AsLiRb2 [#63], (010) surface plane, thickness t = 8.2 Å
functional: rMS-RPBEl
valence band maximum below the vacuum level: 1.05 eV

HgSe3Zn2 [#9], (010) surface plane, thickness t = 12.3 Å
functional: r2SCAN
valence band maximum below the vacuum level: 5.81 eV

SiBiTe3 [P-31m], sheet, 2 layers
functional: r²SCAN+D3(BJ)
valence band maximum below the vacuum level: 5.27 eV

barium polonide [#225], (110) surface plane, thickness t = 12.5 Å
functional: HSE06
valence band maximum below the vacuum level: 4.12 eV

Cl4CsH2Rb [#97], (100) surface plane, thickness t = 7.2 Å
functional: PBEsol
valence band maximum below the vacuum level: 7.27 eV

Cd2In2O5 [#160], (11-20) surface plane, thickness t = 7.1 Å
functional: PBEsol
valence band maximum below the vacuum level: 5.83 eV

Rb2PBr5 [I4mm], (100) surface, 15.4 Å film
functional: mBEEF
valence band maximum below the vacuum level: 6.20 eV

PbSSeSn [#11], (010) surface plane, thickness t = 6.3 Å
functional: HSE06
valence band maximum below the vacuum level: 4.72 eV